Computed values

According to HSEsol, Cd₄AsPCl₂ (P1) (remark: doubtful: it includes the strain energy of another functional's geometry) has an energy difference ΔE with respect to the Pm arrangement having 46% dissimilar-atom pairs of -53.34 meV/atom.

According to PET-OMAD-S (machine-learned potential), ordered Mg₀.₅Cd₀.₂₅Zn₀.₂₅Te (Pm) (Pm order with 62% unlike pairs) has an energy difference ΔE with respect to the Pm arrangement having 46% dissimilar-atom pairs of 2.012 meV/atom.

At the DFT-r2SCAN level, ordered AlAs₀.₂₅P₀.₂₅Sb₀.₅ (Fmm2) (remark: doubtful: it includes the strain energy of another functional's geometry) shows an energy difference ΔE with respect to the Pm arrangement having 46% dissimilar-atom pairs of -1.065 meV/atom.

According to DFT-HSE06, ordered CdSe₀.₃₇₅Te₀.₆₂₅ (Pm) (Pm order with 54% unlike pairs) (remark: doubtful: it includes the strain energy of another functional's geometry) has an energy difference ΔE with respect to the Pm arrangement having 46% dissimilar-atom pairs of -2.080 meV/atom.